Computed values

Within LAK ΔSCF on r2SCAN geometries, a Ga atom (neighbours O at 1.84, 1.85 and 1.89 Å; H at 1.53 Å; nearest metal In at 3.00 Å; 1.53 Å from the defect) at interstitial H (charge -1; as H on metal; nearest metals Ga at 1.5 Å, In at 2.3 Å, Ga at 3.4 Å, Ga at 3.7 Å and Zn at 3.8 Å) in amorphous multicomponent oxide with In, Ga and Zn cations in a mole ratio of 3:2:1 (remark: not checked against measurements; a learned potential made the glass; usually not the lowest form at this charge; includes a lasting rearrangement of the glass; without the cell's charged background, about 0.2 eV higher per unit of positive charge) is found to have a Ga 2p binding energy relative to the average for gallium in the defect-free film of 0.08 eV.
Within LAK ΔSCF on r2SCAN geometries, a Ga atom (with a share of the trapped electrons; neighbours O at 1.86, 1.99 and 2.04 Å; nearest metal Zn at 2.56 Å; 3.43 Å from the defect) at interstitial H (charge -1; as a hydroxyl; nearest metals Ga at 2.4 Å, Ga at 2.4 Å, Ga at 2.7 Å, Zn at 2.8 Å and Ga at 3.1 Å) in a-Ga-Zn-O (cation ratio Ga:Zn = 2:1) (remark: not checked against measurements; a learned potential made the glass; metals trap two of the electrons; includes a lasting rearrangement of the glass; without the cell's charged background, about 0.2 eV higher per unit of positive charge) is found to have a Ga 2p binding energy relative to the average for gallium in the defect-free film of -0.66 eV.
A Ga atom (bonded to 1 H at 1.83 Å and 4 N at 1.97 to 2.03 Å; bonded to the added H; 3.5 Å into the GaN from the interface at the Ga face (0001) of GaN) at interstitial H (charge -1; 2.9 Å into the GaN from the interface at the Ga face (0001) of GaN) in a stack of pseudomorphic Al0.25Ga0.75N/GaN(0001) was studied in HSE06 ΔSCF (remark: atoms' shifts narrowly missed their lab check; one small model of the interface; the alloy is an ordered stand-in), where its shift in the gallium 2p core-electron binding energy from its mean inside the pristine GaN equals -0.67 eV.
A Ga atom (neighbours O at 1.81, 1.82 and 1.88 Å; H at 1.66 Å; nearest metal Zn at 2.93 Å; 1.66 Å from the defect) at an O vacancy holding two H (charge +2; as one H on metal and a hydroxyl; the missing O was bonded to 2 Ga and 1 Zn; nearest metals Zn at 1.7 Å, Ga at 1.8 Å, Ga at 3.0 Å, Ga at 3.1 Å and Ga at 3.6 Å) in amorphous Ga-Zn oxide (Ga:Zn = 1:1) was studied in LAK ΔSCF on r2SCAN geometries (remark: not checked against measurements; a learned potential made the glass; includes a lasting rearrangement of the glass; without the cell's charged background, about 0.2 eV higher per unit of positive charge), where its Ga 2p binding energy relative to the average for gallium in the defect-free film equals 0.47 eV.